Calculations on GaN (space group P63mc) (wurtzite structure, under a constant hydrostatic pressure of 8 GPa, in shear on (0001) along [1-100], other stresses relaxed, stress and strain counted from the hydrostatic state) with r²SCAN yield a length of the most stretched Ga–N bond at 0% shear strain of 1.931 Å, a length of the most stretched Ga–N bond at 1.4% shear strain of 1.931 Å, a length of the most stretched Ga–N bond at 3.5% shear strain of 1.931 Å, a length of the most stretched Ga–N bond at 7% shear strain of 1.934 Å, a length of the most stretched Ga–N bond at 10.5% shear strain of 1.939 Å and a length of the most stretched Ga–N bond at 14% shear strain of 1.946 Å.